DFT results

Crystal, Symmetry, Functional, Result
KNa4GeAs3, Pnma, r2SCAN+rVV10, average K Bader charge 0.76 e; average Na Bader charge 0.81 e; average Ge Bader charge 0.14 e; average As Bader charge -1.39 e
LaBiSb, Cmce, r2SCAN+rVV10, R at λ = 450 nm 44 %; R at λ = 550 nm 42 %; R at λ = 633 nm 46 %; R at λ = 650 nm 48 %
CdSn2S3, Imm2, r2SCAN+rVV10, cell volume per atom 25.1 Å^3/atom
KGaHfCl6, P-31c, HSE06, calculated minimum direct band gap 4.12 eV; calculated band gap including spin-orbit coupling 3.93 eV; calculated spin-orbit-corrected direct band-gap energy 4.08 eV
Ca3SnBr8, R-3m, r2SCAN+rVV10, cell volume per atom 32.7 Å^3/atom
LaPtAuSn2, P21/m, r2SCAN, Im ε_inter at ħω = 3 eV 12; Im ε_inter at ħω = 5 eV 7.0
RbKSrH4, I4mm, r2SCAN+rVV10, m*_DOS (electrons) 2.8 m_0; electron effective density of states (Nc) at 300 K 1.2e+20 cm⁻³; energy of the next conduction band above the lowest one 0.80 eV; hole effective mass m_h* 2.7 m_0; density of states effective mass of holes 11 m_0; valence band effective density of states N_v at 300 K 9.5e+20 cm⁻³
CsTiAt3, P63/mmc, r2SCAN+rVV10, m_h (∥ ab) 4.0 m_0; hole effective mass along [001] 1.9 m_0
Nb2WO6, P42/mnm, r2SCAN+U, C11 309 GPa; C12 237 GPa; C13 196 GPa; C33 312 GPa; C44 89.8 GPa; C66 236 GPa
BiSb, R-3m, r2SCAN+rVV10, small-sphere absorption in water over the 400–700 nm range 7.0 μm²/μm³; small-sphere absorption in water over the 700–1350 nm range 2.2 μm²/μm³
SrIrSn3, I4mm, r2SCAN, nearest-neighbour bond length d(Ir–Sn) 2.55 Å; nearest-neighbour bond length d(Sr–Sn) 3.52 Å
Sr3AlGe3, C2/m, r2SCAN, cell volume per atom 27.0 Å^3/atom
Ag3Sn3Se8, R-3m, r2SCAN+rVV10, plasma frequency 1.31 eV; RMS Fermi velocity 1.78 ×10⁵ m/s; ρλ 58.3 ×10⁻¹⁶ Ω m²; smallest principal plasma frequency 1.28 eV; plasma frequency along the direction where it is highest 1.32 eV; ρ_0λ along the best axis 56.5 ×10⁻¹⁶ Ω m²
CrRhAs, P-62m, r2SCAN, C11 263 GPa; C12 126 GPa; C13 114 GPa; C33 220 GPa; C44 68.0 GPa
Ba2Pt4CuSb3, P-4m2, r2SCAN, Fermi-level density of states g(E_F) in the presence of SOC 0.43 per eV per atom
Na4CrNp3N8, C2/m, r2SCAN, magnetic moment at the Cr site 2.51 μB